## lanthanum aluminum bromide LaAlBr6 [Fm-3m]
AM05 results
Poisson's ratio (Voigt–Reuss–Hill average): 0.317
isotropic aggregate VP: 3.832 km/s
aggregate shear-wave velocity VS: 1.983 km/s
θD from elastic constants: 194.2 K

## Sc4As3Se [Pm-3m]
DFT-PBEsol results
Poisson's ratio (Voigt–Reuss–Hill average): 0.238
isotropic aggregate VP: 5.851 km/s
aggregate shear-wave velocity VS: 3.432 km/s
θD from elastic constants: 418.9 K